DFT results

With r²SCAN-D4/SMD//B3LYP-D4, we obtain for the aqueous reaction H7FO12Si8 (SMILES F[Si]12O[SiH]3O[SiH]4O[SiH]5O[SiH](O3)O[SiH](O[SiH](O5)O[SiH](O4)O1)O2) + H3PO4 → H10FO16PSi8 (SMILES O=P(O)(O)O[Si]1(F)O[SiH]2O[SiH]3O[SiH](O)O[SiH]4O[SiH](O3)O[SiH](O2)O[SiH](O4)O1) (undissociated solutes at 1 mol L⁻¹ in pure water, no explicit solvent molecules) (remark: checked against only a few measurements) a ΔG at 25 °C of 24.6 kJ/mol.
With transition-state theory on ωB97M-V//r²SCAN+rVV10, we obtain for the reaction O-H* + HfCl4 → O-HfCl3* + HCl at a full inhibitor layer of ethanol (bound by EtOH + OH* → C2H5O* + H2O; 5.9 per nm²) on amorphous HfO2 film surface with an areal OH density of 6.7/nm² (in-plane cell area 1.19 nm², pressure of the gas 10 Pa) (remark: not checked against measurements; one patch of a glass that a learned potential made; with estimated vibrations) a lg(k/s⁻¹) for the reaction starting from the adsorbed state, 250 °C of 0.8.
Calculations on the reaction BH3(g) → BH2* + H* (dissociative adsorption) at the two atoms of one dimer (bare Si and bare Si) on clean Si(001)-2×1, with one As atom in the nearest like top site that isn't bonded to the site (2.36 nm² cell) with rev-vdW-DF2//r²SCAN+rVV10 (remark: r2SCAN+rVV10 missed its lab check on barriers) yield a transition-state energy relative to the adsorbed state of 0.06 eV, an E_TS relative to separated reactants of -1.93 eV and a backward reaction barrier of 0.05 eV.
Calculations on an O atom (bonded to 2 In and 1 Ga; 3.67 Å from the defect) at interstitial H (charge -1; as a hydroxyl; nearest metals Ga at 2.4 Å, In at 2.5 Å, In at 2.8 Å, Ga at 2.9 Å and Ga at 3.0 Å) in amorphous In-Ga mixed oxide with a molar In-to-Ga ratio of 1:2 with HSE06 on r²SCAN geometries (remark: such values missed their lab check; a learned potential made the glass; it may ionize in a larger cell; metals trap two of the electrons, and in HSE06 such forms are almost never as stable as charge +1) yield a ¹⁷O C_Q of 5.57 MHz.
Calculations on the reaction Cl* + H* → HCl(g) (recombinative desorption) at the two atoms of one dimer (Si-Cl and Si-H) on otherwise clean Si(001)-2×1 with one Sb atom occupying the closest equivalent top site that is not bonded to the site (2.36 nm² simulation cell) with HSE06-D3(BJ)//r²SCAN+rVV10 (remark: r2SCAN+rVV10 missed its lab check on barriers; the saddle may be that of another motion) yield an activation energy barrier (E_a) of 2.60 eV, a barrier for the back reaction of the adsorbed products of 0.03 eV and an effective energy barrier including the desorption step (largest climb from any state to any later state) of 2.92 eV.
With ωB97M-V with measured sublimation enthalpies and rev-vdW-DF2's formation energy of the solid, we obtain for the reaction 2 TaCl5(g) + 6 [Al(CH3)2Cl]2(g) → Ta2Al(s) + 11 Al(CH3)Cl2(g) + 13 CH3(g) (remark: this method missed its lab check) a reaction enthalpy at 298 K of 26.35 eV.
With r²SCAN+rVV10, we obtain for the reaction Mo(CO)6 → Mo(CO)5* + CO at a full inhibitor layer of CF3COOH (bound by CF3COOH + OH* → C2O2F3* + H2O; 3.4 per nm²) on amorphous SiO2 film surface with an areal OH density of 4.1/nm² (1.45 nm² periodic slab model) (remark: not checked against measurements; an unconfirmed saddle; one patch of a glass that a learned potential made; the slab has a lower form) an E_TS relative to the separated reactants of 1.07 eV, a ΔE‡ (from the adsorbed state) of 1.69 eV and a ΔE‡ shift of the TS level by the inhibitor (inhibited − uninhibited, best site on each) of 0.70 eV.
With binary-encounter-Bethe (BEB) theory on Hartree-Fock orbitals with an ωB97M-V threshold, we obtain for gaseous GeClBr3 (name: tribromochlorogermane) (remark: not checked against measurements) a total ionisation cross section σ_ion for 100 eV electrons of 15.8 Å², a total ionisation cross section σ_ion for 200 eV electrons of 11.9 Å², a total ionisation cross section σ_ion for 500 eV electrons of 6.70 Å² and a total ionisation cross section σ_ion for 1000 eV electrons of 3.99 Å².